formula  case  functional  remark  result
extra H2O (molecular or dissociated to form two hydroxyls) in amorphous Ga2O3  at a site beside a void where it rests at charge 0 as two hydroxyls, with O bonded to Ga at 1.89 Å, Ga at 2.10 Å, and O bonded to Ga at 1.87 Å, Ga at 1.90 Å, Fermi level at the conduction band minimum, against water vapour  HSE06  a learned potential made the glass; not checked against measurements, and a related check on crystals missed; without dispersion; one site in one model; includes a lasting rearrangement of the glass  defect formation energy E^f[X^q] for q = 0 -0.76 eV
non-crystalline In–Ga–Zn oxide with [In]:[Ga]:[Zn] = 4:1:1  O atom (neighbours Ga at 1.86 Å (which has 4 O), Zn at 2.02 Å (4 O), In at 2.24 Å (5 O), In at 2.43 Å (6 O); 2.14 Å from the defect) at an O vacancy (charge +2; the missing O was bonded to 2 In and 1 Ga; nearest metals In at 2.0 Å, Ga at 2.1 Å, In at 2.7 Å, Zn at 3.1 Å and Ga at 3.1 Å)  HSE06 ΔSCF on r2SCAN geometries  not checked against measurements; a learned potential made the glass; without the cell's charged background, about 0.2 eV higher per unit of positive charge  ΔEB(O 1s) with respect to the pristine-film O average 0.69 eV
fourth transition state in the aqueous cleavage of the Si-As bond of SiF3-AsH2 (a cluster model of arsenic-doped silicon) by OH⁻  3 further explicit waters, etchant at 1 mol/L, associative path; at this point: H transfer  ωB97M-V/SMD//B3LYP-D4  -  intrinsic atomic orbital (IAO) charge on the Si center 2.05 e; partial charge on the leaving arsenic from intrinsic atomic orbital analysis -0.55 e
Al2SiO5 in the amorphous state  reaction Al-O + H2 → Al-H + H-O of one molecule with one Al-O bond, lowest-lying among such bonds considered  r2SCAN on r2SCAN+rVV10 geometries  the same calculation in r2SCAN+rVV10 missed its lab check on reaction energies; a learned potential made the glass; the search is unsure in glasses with a metal; the attacked bond doesn't fully break  reaction energy relative to the gas-phase molecule and the pristine glass (negative = exothermic) 0.37 eV
Cu(111)/bcc Ta(110) CSL heterointerface containing Na  area per solute 0.78 nm², surface cell ratio 14:10, relative rotation 10.2°, residual Ta strain 3.1% / -2.7%  RPBE  not checked against measurements; an idealized interface, with no sites tried inside the Ta  impurity segregation energy from substitutional solution in bulk copper, energetically most favourable site (negative if bound) -0.33 eV
hydroxylated monoclinic ZrO2(-111) slab carrying 2.3 terminal OH groups, 2.3 bridging OH groups and 2.3 H2O molecules per square nanometer of surface  Ga atom (in C2H6Ga; bonded to 2 C, and to 2 O of the surface) of the adsorbed product of the step O-H* + GaMe3 → O-GaMe2* + CH4, adsorbate coverage of 0.75 per nm²  r2SCAN ΔSCF on r2SCAN+rVV10 geometries  not checked against measurements; the product may have lower forms  Ga 2p3/2 binding energy shift relative to Ga bonded to 3 C in gas-phase trimethylgallium -1.46 eV; ΔBE_initial(Ga 2p3/2) vs. Ga bonded to 3 C in gas-phase GaMe3 -0.53 eV; final-state (screening) contribution to the Ga 2p3/2 core-level shift relative to Ga bonded to 3 C in gaseous GaMe3 -0.93 eV
zinc-blende ZnS(110), with one H2S for each top Zn, a third of them split into SH and H  recoil ejection of Zn(SH) from the surface, kick along the outward normal to the group Zn(SH) as a whole, which has 3 Zn-S bonds to the surface and whose Zn lies 2.71 Å below the highest atom, 1.22 nm² cell at 0 K  r2SCAN molecular dynamics  not checked against measurements; the threshold for a recoil of one of its atoms alone could be quite different  threshold recoil energy 10.6 eV; Eth(recoil)/E_removal(frozen atoms) 2.05
slab model of the tetragonal ZrO2 (101) surface (P42/nmc, free-standing, 6 cation layers)  indexing cell: 3.6 × 3.6 × 5.2 Å, surfaces: bare, defects per 45 Å² cell: 2 Nd_Zr and 1 V_O, dopant position: outermost cation layer  one-shot HSE06 on r2SCAN+rVV10 orbitals and geometries  not checked against measurements  Nd incorporation energy from hexagonal Nd2O3 with monoclinic ZrO2 formed -1.008 eV per Nd